{"compound": "C17H17NO4Zn", "space_group": "C2", "method": "r2SCAN+rVV10 shifted to the HSE06 gap", "refractive index in the long-wavelength limit": 1.68, "ε_inf": 2.81, "refractive index n (λ = 589 nm)": 1.71, "Δn(λ → ∞)": 0.188, "birefringence value (Δn) at λ = 589 nm": 0.206, "Abbe value": 34}
{"compound": "SrAg2Sn2", "space_group": "I4/mmm, no. 139", "method": "r2SCAN", "optical dielectric constant (real part, 633 nm)": -12, "imaginary part of the dielectric function at 633 nm": 6.1}